TiVN2 (space group C2/m), +0.75% uniaxial deformation along [001] | WC | average DOS within approximately ±0.2 eV of the Fermi level: 0.369 states/eV per atom | ΔE vs. the undeformed cell: 0.636 meV per atom | uniaxial stress σ (positive in tension): 3.065 GPa
TiMn2P2 (space group I4/mmm) | optPBE-vdW | average DOS within approximately ±0.2 eV of the Fermi level: 0.937 states/eV per atom